| Compound | Space group | Case | Method | Remark | Result |
|---|---|---|---|---|---|
| titanium mononitride | Fm-3m, #225 | surface step with line direction [010] on the (100) plane, unreconstructed, one layer high | RPBE on rescaled PBEsol geometries | the same calculation in r2SCAN+rVV10 missed its lab check | step formation energy per length (extrapolated to an isolated step from terraces 4.2 to 12.6 Å wide) 179.5 meV/Å |
| cobalt disilicide | Fm-3m, #225 | free-standing (111) nanofilm (thickness 1.84 nm), 18 atomic layers, both faces Si-terminated and cut 0.77 Å above the next Co layer, with 8.2 N atoms/nm² adsorbed in an ordered layer on the top face, 300 K, current along [10-1] | PBEsol on rescaled r²SCAN geometries | not checked against measurements | ballistic conductance per width (Fermi level shifted by -0.2 eV) 16.8 G₀/nm; ballistic conductance per width (Fermi level shifted by -0.1 eV) 15.5 G₀/nm; ballistic conductance per width (Fermi level shifted by +0.1 eV) 14.7 G₀/nm; ballistic conductance per width (Fermi level shifted by +0.2 eV) 13.6 G₀/nm |